Simulation summary

HSE06 on r2SCAN geometries gives a Zn atom (bonded to 4 O; 2.01 Å from the defect) at an O vacancy (charge +2; the missing O was bonded to 1 In, 1 Ga and 1 Zn; nearest metals In at 1.9 Å, Zn at 2.0 Å, Ga at 2.5 Å, Ga at 3.1 Å and Ga at 3.3 Å) in amorphous InGaZnO4 (cooled at 270 K/ps) (remark: such values missed their lab check; a learned potential made the glass) an electric quadrupole interaction constant C_Q(⁶⁷Zn) of -23.4 MHz.